Computed values

formula & system & theory & remark & result \\
\hline
conversion of adsorbed CH3C(C)CHCCH3 and adsorbed oxygen into adsorbed CH3C(C)CHCCH2 and adsorbed OH on Ru(0001) & - & r2SCAN+rVV10//rev-vdW-DF2 & not checked against measurements & reaction energy at infinite separation of the adsorbed species 0.51 eV \\
Mo(110) (clean surface) & reaction TiCl4 → TiCl2* + Cl* + Cl* (in which further bonds part too), slab cell with a surface area of 1.12 nm² & RPBE//r2SCAN+rVV10 & not checked against measurements; other bonds change too & reaction energy from the separated reactants to the adsorbed products -1.94 eV \\